Calculated properties

Formula & Case & Functional & Remark & Result \\
\hline
unsupported 6-cation-layer (100) slab cleaved from ferroelectric o-HfO2 (Pca21) & polarization along c, fluorine substituted for oxygen 2:1 on both surfaces, 2 O replaced per surface per 25 Å² cell & r2SCAN+rVV10 & not checked against measurements; the k-mesh can miss a band edge & χ (bulk CBM, two-surface average) 4.47 eV \\
unsupported 6-cation-layer (010) slab cleaved from ferroelectric o-ZrO2 (Pca21) & polar axis along c, 4 H2O adsorbed on each surface per 27 Å² cell & HSE06 on r2SCAN+rVV10 geometries & not checked against measurements; some molecules are loosely bound and turn easily; sensitive to the arrangement of H; the k-mesh can miss a band edge & bulk-based electron affinity of the surface with the higher vacuum level 3.07 eV; bulk-based EA of the surface with the lower E_vac 1.53 eV \\
slab model of the monoclinic Hf0.5Zr0.5O2 (100) surface (P21/c, free-standing, 6 cation layers) & layer-by-layer Hf/Zr alternation, 2 O per surface exchanged for F (2 F per O) in a 27 Å² cell & one-shot HSE06 on r2SCAN+rVV10 orbitals and geometries & not checked against measurements; the k-mesh can miss a band edge & χ (bulk CBM, two-surface average) 2.92 eV \\